Calculated properties

alpha-LiGaO2 | r2SCAN+rVV10 | theoretical density 5.18 g/cc | cohesive energy Ec 4.82 eV per atom [experimental value: LiGaO2 (orthorhombic, class 2mm, Pna21): density 4.19 g/cm³]
Cd2O(SO4) in C2/c, No. 15 | r2SCAN meta-GGA | magnetic moment per atom 0.00 μ_B/atom
Si2P2H7 in P-1, No. 2 | a fit to the RPA's screening (on r2SCAN's bands) | screening parameter μ 1.13 Å⁻¹
KAc2Te3 in P63/mmc, (0001) surface | r2SCAN+rVV10 | electron work function 1.02 eV